Compound, System, Method, Remark, Result
amorphous indium gallium zinc oxide with an atomic ratio of In:Ga:Zn = 2:1:2, "Zn atom (bonded to 4 O; 3.93 Å from the defect) at interstitial H (charge +1; as a hydroxyl; nearest metals In at 2.5 Å, Zn at 2.7 Å, In at 2.8 Å, Ga at 2.9 Å and In at 3.1 Å)", LAK on r2SCAN geometries, such values missed their lab check; a learned potential made the glass, ⁶⁷Zn NQCC (C_Q) 28.5 MHz
SiHBr2 adsorbed on Mo(110), -, r2SCAN+rVV10//rev-vdW-DF2, "the same calculation in rev-vdW-DF2 missed its lab check; some starts fell apart, so it may be short-lived", "formation energy (gas-phase references: HBr, SiH4, H2) -3.87 eV"